Calculated properties

Compound  Symmetry  Theory  Remark  Enthalpy of mixing ΔH_mix from the Fd-3m end members TaCo2 and TaNi2 [meV atom⁻¹]
Ta2CoNi3  R-3m  EAM (force field)  doubtful: the cell and its end members may not have kept one structure  0.704